DFT results

| formula | symmetry | case | theory | remark | density of states within about 0.4 eV of the Fermi level [states/eV per atom] |
|---|---|---|---|---|---|
| Ag4 Bi1 Sb1 Sr1 | R3m, no. 160 | cadmium replacing silver (next to 9 Ag, 1 Bi, 3 Sb and 1 Sr), 1 in 16 | DFT-LDA | - | 0.198 |
| HfSiTe | - | I substituting for Te in a sheet, under +0.5% of biaxial strain in its plane, 1 in 8 | DFT (PBEsol) | doubtful | 0.283 |
| B20 NiSi | - | gold replacing nickel, 25% Au | DFT (PBE) | - | 0.398 |
| HfTi3 | Imm2 | - | DFT (PBE) | - | 1.177 |